Computed values

crystal; symmetry; system; theory; remark; surface energy per unit area [J/m²]; expt.
gamma-cobalt metavanadate; -; (110) slab; DFT (r2SCAN); -; 0.60; -
NaCl-type potassium iodide; -; (311) slab; r2SCAN+rVV10; -; 0.28; KI (Fm-3m): surface energy 0.139 J/m² ((001) face, extrapolated to 0 K, cleavage or contact angle)
Ti3GeO8; C222, #21; (101) slab; r2SCAN+U; -; 0.83; -
γ2-Mn5Al8; R3m; (02-21) surface; DFT (r2SCAN); -; 1.53; -
ordered Mg0.75Zn0.25O; Pm-3m, #221; (110) slab; DFT (r2SCAN); -; 1.61; -
HfGa2-type TiAl2; -; (001) slab; DFT (r2SCAN); -; 1.72; -
Pb4Hf3TeO13; R3m, #160; (10-11) slab; DFT (r2SCAN); may be polar; 1.02; -
Fe3B2; P4/mbm; (301) surface; DFT (r2SCAN); -; 2.80; -